Simulation summary

crystal & functional & remark & thermochemical threshold at 0 K [eV] \\
\hline
gas-phase ion-pair dissociation e⁻ + TiOCl → TiCl⁺ + O⁻ + e⁻ & CCSD(T)//ωB97X-D3(BJ) & not checked against measurements; some of this molecule's thresholds have a large triples correction & 12.83 \\